Simulation summary

Formula & Symmetry & Method & Remark & Formation energy [eV/atom] \\
\hline
Mg2CdZnS4 & P3m1 & LDA & doubtful: it includes the strain energy of another functional's geometry & -1.13 \\
Ga$_2$IrBa & No. 63 & LAK & doubtful: it includes the strain energy of another functional's geometry & -0.61 \\
Mo3B4 & Immm & PBEsol & - & -0.49 \\
AuRh$_2$ & No. 164 & AM05 & doubtful: it includes the strain energy of another functional's geometry & 0.14 \\
Zn$_2$Au$_3$AgMg$_2$Sr$_2$ & No. 5 & r2SCAN & - & -0.49 \\
Al$_9$CoRuMo & No. 146 & PET-OMat-S (machine-learned potential) & - & -0.28 \\
In$_5$Ru$_6$P & No. 71 & HSE06 & - & -0.14 \\
D023 Pd$_3$Mn & - & vdW-DF-C09 & not the ground state; doubtful: it includes the strain energy of another functional's geometry & -0.16 \\
SbOI$_3$ & No. 12 & rev-vdW-DF2 & - & -0.62 \\
Ti3Pt2NiSi3 & P3m1 & LDA & doubtful: it includes the strain energy of another functional's geometry & -0.90 \\
Pd8Al & I4/mmm & MACE-MPA-0 (machine-learned potential) & - & -0.30 \\
AlCo$_4$U & No. 216 & MACE-MPA-0 (machine-learned potential) & - & -0.22 \\